First-principles data

Formula	Symmetry	Method	Remark	GeO2–ZrO2 mixing energy (Pbcn endmembers as reference) [meV per atom]
Zr3GeO8	P-43m, #215	r2SCAN	doubtful: the cell and its end members may not have kept one structure	-52.68